Calculated properties

| Crystal | Space group | Method | min. optical phonon freq. at Γ (imag. as negative) [cm^-1] |
|---|---|---|---|
| rhombohedral Al7P2As5 | R3m | PET-MAD-S 1.6 (machine-learned potential) | 42.38 |